Calculated properties

formula; symmetry; system; theory; remark; result
first transition state in the aqueous cleavage of the Si-N bond of Si(NH2)3-NH2 (a cluster model of silicon nitride) by HF with acetic acid; -; "3 further explicit waters, etchant at 1 mol/L, its parts already together, associative path; at this point: Si-F forms"; ωB97M-V/SMD//B3LYP-D4; -; "Wiberg bond index (WBI) for the Si-N bond to the departing group 0.52; q_IAO(central Si) 1.75 e; IAO atomic charge on the departing N atom -0.78 e; Wiberg bond order (WBO) of the forming silicon–fluorine bond 0.19"
Ti₅Si₃; P6₃/mcm; gold atom occupying a silicon lattice site; PBEsol on r2SCAN geometries; not checked against measurements; Au impurity formation energy, referenced to bulk Au and bulk Si 1.66 eV